First-principles data

Compound & Functional & Work of separation [J/m²] & Shortest distance across [Å] & Interface dipole [eV] \\
\hline
Pnma BaCl2(101) on Pmn21 Cu3AsS4(110) & r2SCAN+rVV10 & 0.34 & 2.35 & 0.25 \\